Relaxed structures from a DFT study of the Ga vacancy at the Ga core of the Frank partial of vacancy type in GaAs (F-43m)

They can include metastable forms and reference structures, such as a clean host or a free molecule. Learned potentials proposed many of the starting structures, and made any amorphous part.

The defect in the dipole's cell (As308Ga307, net moment 0.3 μB), relaxed in r2SCAN:
615
Lattice="21.3215 -21.2769 -1.8854 20.0624 21.2769 1.9412 0 0 16.0337" pbc="T T T"
As 23.968 -11.87 0.05
Ga 26.285 -11.031 0.025
As 26.287 -8.574 0.029
Ga 28.532 -7.601 -0.007
As 33.063 -7.418 0.038
Ga 7.865 -6.645 0.044
As 28.516 -5.198 -0.002
Ga 23.99 -4.534 0.032
As 7.914 -4.174 0.032
Ga 30.528 -3.815 -0.008
Ga 10.276 -3.619 -0.031
Ga 3.357 -2.957 0.03
As 24.043 -2.105 0.011
Ga 26.307 -1.26 0.014
As 3.504 -0.471 0.042
As 19.111 -18.341 0.092
Ga 21.495 -17.578 0.094
As 21.584 -15.115 0.073
Ga 23.94 -14.333 0.059
Ga 16.941 -14.109 0.079
As 16.996 -11.642 0.072
Ga 19.342 -10.952 0.065
Ga 12.428 -10.412 0.079
As 19.371 -8.502 0.063
As 12.442 -7.954 0.09
Ga 21.692 -7.754 0.051
Ga 14.811 -7.393 0.061
Ga 35.278 -6.24 0.057
As 21.694 -5.312 0.051
As 14.842 -4.959 0.063
Ga 17.189 -4.326 0.069
As 35.283 -3.719 0.056
Ga 37.646 -2.844 0.056
As 17.243 -1.907 0.095
Ga 19.561 -1.171 0.076
Ga 12.698 -0.593 0.098
As 37.721 -0.351 0.051
Ga 29.52 -1.652 0.227
Ga 14.953 2.126 0.217
As 12.599 1.739 0.872
Ga 9.47 7.588 1.79
As 27.647 -1.945 1.934
As 7.36 6.195 1.939
As 14.092 7.669 1.925
As 9.528 10.052 1.881
As 16.308 11.033 1.95
Ga 11.679 11.362 1.919
Ga 27.459 -14.278 2.035
As 27.472 -11.771 2.04
Ga 29.678 -10.594 2.02
As 29.746 -8.119 2.034
Ga 25.141 -7.757 2.034
Ga 31.874 -6.749 2.044
As 25.133 -5.312 2.036
Ga 27.371 -4.347 1.952
As 31.894 -4.187 2.008
As 4.508 -3.838 2.032
Ga 6.895 -3.167 2.034
As 7.175 -0.652 2.023
As 34.068 -0.275 2.049
Ga 4.817 0.32 2.021
As 23.004 1.174 2.047
Ga 25.326 1.925 2.036
As 4.971 2.823 2.01
As 32.154 3.452 2.041
Ga 7.376 3.614 2.018
Ga 34.533 4.013 2.031
As 25.321 4.34 2.022
As 18.539 4.526 2.043
Ga 27.681 4.877 2.041
Ga 20.831 5.3 2.025
As 34.648 6.505 2.016
As 27.732 7.325 2.009
As 20.849 7.74 1.991
Ga 30.106 7.851 2.008
Ga 23.166 8.472 1.996
Ga 16.34 8.591 1.962
As 30.121 10.312 1.999
As 23.19 10.917 1.981
Ga 25.532 11.592 1.988
Ga 18.616 11.868 1.964
As 25.564 14.043 1.977
As 18.64 14.324 1.955
Ga 20.98 15.104 1.965
As 21.05 17.564 1.958
As 22.684 -18.404 2.103
Ga 17.939 -17.492 2.096
As 25.12 -15.14 2.067
As 18.064 -15.013 2.082
Ga 20.423 -14.277 2.079
As 20.477 -11.813 2.069
As 13.544 -11.344 2.072
Ga 22.812 -11.041 2.056
Ga 15.896 -10.72 2.075
As 22.835 -8.584 2.053
As 15.918 -8.268 2.076
As 8.957 -7.573 2.055
Ga 18.266 -7.622 2.069
Ga 11.307 -6.968 2.065
As 18.291 -5.185 2.074
As 11.322 -4.482 2.071
Ga 20.607 -4.45 2.063
Ga 13.73 -4.114 2.069
Ga 34.097 -2.859 2.058
As 20.697 -2.015 2.07
As 13.701 -1.718 2.078
Ga 23.016 -1.256 2.064
Ga 16.079 -1.071 2.083
Ga 38.963 0.455 2.051
As 16.255 1.322 2.092
Ga 18.526 2.095 2.063
Ga 13.993 5.274 2.127
Ga 31.796 0.966 2.201
As 11.569 4.758 2.539
As 12.744 1.505 3.388
As 10.849 6.899 3.663
Ga 12.896 8.296 3.906
As 12.889 10.732 3.925
As 15.15 14.26 3.945
As 17.51 17.602 3.948
As 19.98 20.878 3.948
Ga 26.28 -11.011 4.044
As 26.288 -8.541 4.046
As 12.444 -7.944 4.046
Ga 28.513 -7.497 4.026
As 33.069 -7.436 4.043
As 28.439 -5.054 4.037
Ga 24.018 -4.512 4.049
Ga 30.639 -4.056 4.045
Ga 3.357 -2.96 4.028
Ga 26.515 -1.224 4.04
As 3.508 -0.475 4
Ga 1.17 0.399 3.997
Ga 35.38 0.508 4.037
As 26.457 1.152 4.046
Ga 21.874 2.011 4.048
Ga 15.041 2.119 4.028
As 8.554 2.618 4.046
As 35.626 3.041 4.035
Ga 3.751 3.657 3.996
As 28.777 3.987 4.034
As 21.92 4.447 4.034
Ga 31.138 4.474 4.041
Ga 24.234 5.174 4.036
Ga 17.435 5.351 4.045
As 31.207 6.933 4.019
Ga 33.573 7.469 4.021
As 24.278 7.609 3.998
As 17.441 7.784 3.986
Ga 26.622 8.254 3.986
Ga 19.74 8.586 3.996
As 26.644 10.693 3.985
As 19.751 11.035 3.974
Ga 29.017 11.241 4.001
Ga 15.134 11.783 3.953
Ga 22.079 11.793 3.982
As 22.123 14.251 3.972
Ga 24.476 14.964 3.982
Ga 17.471 15.134 3.957
Ga 19.878 18.402 3.957
As 19.113 -18.341 4.104
Ga 21.498 -17.579 4.108
As 21.585 -15.114 4.086
Ga 23.94 -14.331 4.074
Ga 16.942 -14.11 4.083
As 23.966 -11.862 4.063
As 17 -11.643 4.076
Ga 19.346 -10.948 4.073
Ga 12.433 -10.401 4.061
As 19.38 -8.497 4.071
Ga 21.703 -7.746 4.06
Ga 14.809 -7.373 4.085
Ga 7.858 -6.641 4.059
Ga 35.28 -6.245 4.058
As 21.718 -5.301 4.062
As 14.833 -4.935 4.095
Ga 17.185 -4.323 4.078
As 7.899 -4.167 4.064
As 35.292 -3.722 4.051
Ga 37.653 -2.843 4.064
As 24.191 -2.087 4.053
As 17.242 -1.903 4.068
Ga 19.558 -1.167 4.056
Ga 12.704 -0.782 4.136
As 37.731 -0.35 4.055
As 30.553 0.022 4.063
Ga 8.248 0.114 4.148
As 19.567 1.264 4.091
As 15.17 4.514 4.087
Ga 10.266 -3.643 4.177
Ga 11.027 3.1 4.252
Ga 28.779 1.62 4.736
As 10.35 -1.223 4.815
Ga 9.556 7.343 5.785
As 9.596 9.899 5.831
Ga 29.707 -10.639 5.949
Ga 31.898 0.836 5.926
As 7.348 6.158 5.9
As 13.994 7.538 5.938
Ga 11.682 11.336 5.925
Ga 27.493 -14.299 6.046
As 27.486 -11.788 6.035
As 29.757 -8.149 6
Ga 31.873 -6.753 6.038
As 4.471 -3.853 6.041
Ga 34.114 -2.881 6.05
Ga 22.993 -1.266 6.037
Ga 4.669 0.341 6.031
As 22.965 1.162 6.045
Ga 25.259 1.888 6.032
As 4.954 2.825 6
As 32.158 3.39 6.019
Ga 7.376 3.606 6.018
Ga 34.521 4.008 6.034
As 25.353 4.322 6.021
Ga 27.7 4.988 5.989
Ga 20.815 5.289 6.039
As 34.649 6.501 6.027
As 27.72 7.402 5.996
As 20.861 7.732 5.996
Ga 30.107 7.869 6.017
Ga 16.253 8.524 5.979
Ga 23.176 8.472 5.998
As 30.128 10.325 6.009
As 23.192 10.915 5.987
As 16.285 10.987 5.961
Ga 25.537 11.573 5.994
Ga 18.596 11.846 5.974
As 25.563 14.03 5.989
As 18.631 14.309 5.963
Ga 20.974 15.096 5.972
As 21.048 17.559 5.963
As 22.695 -18.403 6.116
Ga 17.936 -17.491 6.104
As 25.138 -15.141 6.075
As 18.06 -15.011 6.091
Ga 20.418 -14.276 6.087
As 20.474 -11.813 6.078
As 13.532 -11.326 6.078
Ga 22.808 -11.039 6.067
Ga 15.893 -10.735 6.08
As 22.832 -8.583 6.066
As 15.919 -8.288 6.077
Ga 25.138 -7.755 6.056
As 8.97 -7.58 6.062
Ga 18.264 -7.627 6.075
Ga 11.355 -7.096 6.077
As 25.131 -5.31 6.061
As 18.287 -5.192 6.077
As 11.407 -4.667 6.084
Ga 20.602 -4.456 6.064
Ga 27.368 -4.342 6.118
As 31.895 -4.188 6.082
Ga 13.741 -4.009 6.101
Ga 6.836 -3.168 6.064
As 20.67 -2.023 6.06
As 27.667 -1.946 6.139
As 13.851 -1.564 6.143
Ga 16.2 -1.028 6.087
As 6.925 -0.636 6.084
As 34.147 -0.307 6.054
Ga 38.973 0.455 6.062
As 16.056 1.375 6.134
Ga 18.392 2.11 6.078
As 18.511 4.537 6.069
Ga 13.897 5.088 6.073
As 12.108 3.443 6.385
Ga 28.639 1.775 7.224
As 10.38 -1.188 7.342
As 10.705 6.877 7.84
Ga 29.522 -1.668 7.897
Ga 12.83 8.218 7.935
As 12.873 10.683 7.933
Ga 26.284 -11.033 8.047
Ga 28.53 -7.605 8.036
As 33.065 -7.421 8.045
As 7.914 -4.174 8.049
Ga 10.276 -3.619 7.985
Ga 3.358 -2.957 8.047
Ga 26.307 -1.257 8.036
Ga 8.334 0.21 7.963
Ga 1.168 0.4 8.037
As 30.581 0.485 8.011
As 26.415 1.131 8.036
As 19.573 1.26 8.049
Ga 21.877 2.008 8.047
As 8.587 2.828 8.044
As 35.622 3.044 8.042
Ga 3.771 3.658 8.005
As 28.742 4.075 7.996
As 21.929 4.445 8.035
Ga 31.129 4.449 8.005
Ga 24.239 5.177 8.006
As 31.208 6.917 8.017
Ga 33.567 7.481 8.024
As 24.275 7.61 8.007
As 17.449 7.784 7.98
Ga 26.623 8.239 8.015
Ga 19.746 8.584 7.989
As 26.643 10.681 8.005
As 19.751 11.031 7.979
Ga 29.011 11.238 8.01
Ga 15.114 11.768 7.956
Ga 22.077 11.789 7.987
As 22.113 14.244 7.979
As 15.144 14.254 7.951
Ga 24.463 14.953 7.986
Ga 17.468 15.132 7.963
As 17.513 17.603 7.958
Ga 19.885 18.404 7.966
As 20.006 20.882 7.958
As 19.11 -18.342 8.11
Ga 21.494 -17.579 8.112
As 21.583 -15.116 8.09
Ga 23.939 -14.334 8.077
Ga 16.942 -14.108 8.095
As 23.967 -11.871 8.067
As 16.996 -11.642 8.088
Ga 19.341 -10.952 8.082
Ga 12.428 -10.412 8.094
As 26.285 -8.577 8.052
As 19.371 -8.502 8.08
As 12.442 -7.954 8.106
Ga 21.692 -7.755 8.071
Ga 14.81 -7.392 8.076
Ga 7.865 -6.645 8.06
Ga 35.279 -6.241 8.065
As 21.694 -5.312 8.073
As 28.514 -5.205 8.06
As 14.842 -4.959 8.078
Ga 23.991 -4.534 8.067
Ga 17.188 -4.326 8.083
Ga 30.529 -3.832 8.097
As 35.286 -3.72 8.066
Ga 37.648 -2.844 8.074
As 24.044 -2.106 8.083
As 17.242 -1.906 8.102
Ga 19.56 -1.171 8.076
Ga 12.697 -0.59 8.111
As 3.503 -0.471 8.06
As 37.726 -0.351 8.07
Ga 35.375 0.515 8.064
As 15.111 4.53 8.117
Ga 17.39 5.353 8.077
Ga 14.953 2.125 8.232
Ga 10.729 4.367 8.159
As 12.598 1.743 8.885
Ga 9.47 7.588 9.796
As 14.092 7.669 9.939
As 9.528 10.052 9.884
Ga 11.68 11.359 9.922
Ga 29.686 -10.615 10.032
As 4.508 -3.84 10.049
As 7.176 -0.652 10.04
Ga 4.818 0.32 10.038
Ga 31.867 0.962 10.044
Ga 25.311 1.943 10.037
As 4.971 2.823 10.027
As 32.155 3.453 10.036
Ga 7.376 3.614 10.033
Ga 34.536 4.018 10.043
As 25.306 4.352 10.035
Ga 27.659 4.896 10.019
Ga 20.831 5.301 10.036
As 7.361 6.195 9.952
As 34.648 6.507 10.031
As 27.73 7.337 10.013
As 20.849 7.741 10.006
Ga 30.107 7.846 10.022
Ga 23.166 8.473 10.007
Ga 16.341 8.591 9.978
As 30.123 10.308 10.015
As 23.19 10.918 9.995
As 16.309 11.033 9.966
Ga 25.533 11.589 9.998
Ga 18.617 11.868 9.98
As 25.564 14.041 9.992
As 18.64 14.324 9.972
Ga 20.981 15.103 9.982
As 21.05 17.564 9.976
As 22.683 -18.406 10.12
Ga 17.937 -17.494 10.113
As 25.119 -15.144 10.084
As 18.061 -15.015 10.099
Ga 20.421 -14.279 10.095
Ga 27.459 -14.283 10.051
As 20.476 -11.815 10.085
As 27.473 -11.781 10.057
As 13.542 -11.346 10.088
Ga 22.811 -11.043 10.074
Ga 15.894 -10.723 10.091
As 22.835 -8.586 10.072
As 15.914 -8.271 10.092
As 29.762 -8.154 10.051
Ga 25.143 -7.758 10.059
As 8.957 -7.574 10.072
Ga 18.262 -7.625 10.085
Ga 11.306 -6.968 10.081
Ga 31.887 -6.764 10.062
As 25.144 -5.31 10.061
As 18.282 -5.188 10.09
As 11.321 -4.483 10.086
Ga 20.596 -4.453 10.079
Ga 27.401 -4.364 10.055
As 31.894 -4.254 10.065
Ga 13.729 -4.113 10.084
Ga 6.895 -3.167 10.051
Ga 34.068 -2.915 10.068
As 20.654 -2.017 10.086
As 27.711 -1.94 10.053
As 13.697 -1.717 10.09
Ga 22.954 -1.245 10.077
Ga 16.074 -1.071 10.092
As 34.08 -0.304 10.062
Ga 38.96 0.455 10.072
As 22.991 1.182 10.061
As 16.254 1.322 10.107
Ga 18.524 2.096 10.074
As 18.539 4.526 10.057
Ga 13.994 5.274 10.143
As 11.568 4.761 10.551
As 12.744 1.506 11.403
As 10.846 6.902 11.675
Ga 12.894 8.299 11.919
As 12.886 10.735 11.936
Ga 28.507 -7.574 12.043
Ga 3.358 -2.961 12.045
Ga 29.483 -1.693 12.037
As 3.508 -0.476 12.017
Ga 1.17 0.397 12.014
Ga 15.041 2.12 12.044
Ga 3.751 3.655 12.013
As 31.209 6.918 12.034
Ga 33.572 7.467 12.038
As 24.275 7.618 12.014
As 17.44 7.784 12.003
Ga 26.619 8.259 11.997
Ga 19.74 8.585 12.013
As 26.645 10.696 12
As 19.751 11.034 11.991
Ga 29.018 11.239 12.016
Ga 15.132 11.784 11.967
Ga 22.079 11.792 11.998
As 22.122 14.25 11.989
As 15.148 14.26 11.959
Ga 24.477 14.961 11.998
Ga 17.469 15.134 11.973
As 17.509 17.601 11.967
Ga 19.877 18.401 11.975
As 19.978 20.878 11.968
As 19.11 -18.344 12.121
Ga 21.495 -17.583 12.124
As 21.581 -15.119 12.102
Ga 23.936 -14.34 12.091
Ga 16.94 -14.114 12.101
As 23.959 -11.875 12.08
As 16.996 -11.647 12.093
Ga 19.342 -10.954 12.09
Ga 26.272 -11.034 12.061
Ga 12.434 -10.402 12.078
As 26.277 -8.576 12.063
As 19.372 -8.504 12.087
As 12.442 -7.945 12.063
Ga 21.695 -7.756 12.077
As 33.074 -7.45 12.062
Ga 14.807 -7.375 12.102
Ga 7.858 -6.641 12.075
Ga 35.279 -6.251 12.075
As 21.7 -5.313 12.078
As 28.494 -5.181 12.054
As 14.828 -4.937 12.111
Ga 23.999 -4.538 12.065
Ga 17.179 -4.325 12.094
As 7.9 -4.167 12.08
Ga 30.546 -3.856 12.057
As 35.287 -3.729 12.069
Ga 37.645 -2.846 12.082
As 24.075 -2.108 12.068
As 17.219 -1.905 12.084
Ga 26.354 -1.255 12.064
Ga 19.527 -1.162 12.072
As 37.718 -0.352 12.074
As 30.543 0.474 12.068
Ga 35.364 0.511 12.06
As 26.397 1.135 12.057
As 19.556 1.268 12.107
Ga 21.86 2.021 12.061
As 8.556 2.619 12.061
As 35.619 3.042 12.052
As 28.738 4.093 12.053
As 15.17 4.515 12.104
As 21.915 4.455 12.05
Ga 31.127 4.453 12.055
Ga 24.226 5.187 12.052
Ga 17.436 5.35 12.062
Ga 10.267 -3.643 12.193
Ga 12.706 -0.781 12.152
Ga 8.249 0.115 12.164
Ga 11.028 3.104 12.265
As 10.352 -1.223 12.833
Ga 28.615 1.8 12.824
Ga 9.558 7.337 13.803
As 9.6 9.885 13.848
As 7.349 6.153 13.917
Ga 11.682 11.328 13.943
Ga 29.715 -10.657 13.972
As 29.774 -8.181 14.016
Ga 27.397 -4.355 14.048
Ga 4.67 0.34 14.047
Ga 25.225 1.906 14.046
As 4.954 2.824 14.016
Ga 7.377 3.604 14.034
As 25.342 4.337 14.039
Ga 27.678 5.04 14.036
As 34.645 6.499 14.045
As 27.714 7.442 14.025
As 13.99 7.545 13.955
As 20.861 7.733 14.015
Ga 30.111 7.865 14.034
Ga 16.251 8.525 13.996
Ga 23.176 8.474 14.019
As 30.13 10.323 14.024
As 23.191 10.917 14.005
As 16.281 10.989 13.979
Ga 25.538 11.572 14.013
Ga 18.594 11.846 13.991
As 25.564 14.029 14.006
As 18.628 14.308 13.981
Ga 20.972 15.095 13.989
As 21.047 17.558 13.98
As 22.695 -18.404 14.132
Ga 17.935 -17.493 14.121
As 25.138 -15.144 14.092
As 18.059 -15.013 14.109
Ga 20.417 -14.278 14.104
Ga 27.494 -14.304 14.064
As 20.474 -11.814 14.095
As 27.489 -11.797 14.052
As 13.531 -11.327 14.096
Ga 22.808 -11.041 14.084
Ga 15.892 -10.737 14.097
As 22.833 -8.584 14.081
As 15.915 -8.291 14.094
Ga 25.14 -7.753 14.065
As 8.97 -7.58 14.078
Ga 18.26 -7.631 14.092
Ga 11.355 -7.097 14.095
Ga 31.883 -6.757 14.053
As 25.142 -5.306 14.069
As 18.278 -5.196 14.094
As 11.406 -4.667 14.101
Ga 20.592 -4.459 14.081
As 31.89 -4.243 14.058
Ga 13.741 -4.01 14.119
As 4.472 -3.853 14.058
Ga 6.837 -3.168 14.081
Ga 34.081 -2.93 14.073
As 20.626 -2.025 14.077
As 27.731 -1.936 14.053
Ga 22.931 -1.257 14.055
Ga 16.198 -1.028 14.111
As 6.927 -0.636 14.1
As 34.133 -0.333 14.076
Ga 38.968 0.452 14.079
Ga 31.919 0.846 14.09
As 22.938 1.17 14.061
Ga 18.39 2.111 14.098
As 32.151 3.392 14.054
Ga 34.522 4.007 14.056
As 18.511 4.538 14.088
Ga 13.898 5.094 14.089
Ga 20.816 5.29 14.06
As 13.85 -1.565 14.162
As 16.054 1.376 14.152
As 12.106 3.454 14.399
Ga 28.616 1.792 15.299
As 10.38 -1.188 15.361
As 10.702 6.88 15.863
Ga 8.334 0.21 15.981
As 26.386 1.13 16.032
Ga 3.771 3.655 16.022
As 28.734 4.099 16.024
Ga 24.241 5.177 16.037
As 31.207 6.917 16.039
Ga 33.567 7.479 16.044
As 24.275 7.611 16.029
As 17.448 7.785 15.998
Ga 12.827 8.221 15.956
Ga 19.745 8.584 16.008
As 12.869 10.686 15.957
As 26.642 10.688 16.03
As 19.751 11.031 15.997
Ga 29.012 11.238 16.027
Ga 15.111 11.769 15.976
Ga 22.077 11.789 16.006
As 22.113 14.244 15.997
As 15.141 14.254 15.972
Ga 24.463 14.952 16.003
Ga 17.466 15.132 15.982
As 17.51 17.602 15.974
Ga 19.884 18.404 15.982
As 20.003 20.881 15.974
Ga 1.169 0.399 16.052
As 30.551 0.515 16.117
Ga 35.366 0.512 16.092
As 19.571 1.26 16.072
Ga 21.874 2.01 16.076
As 8.588 2.828 16.063
As 35.62 3.041 16.061
As 21.93 4.446 16.059
Ga 31.127 4.448 16.052
As 15.11 4.531 16.134
Ga 17.389 5.354 16.096
Ga 26.62 8.248 16.054
Ga 10.729 4.37 16.18
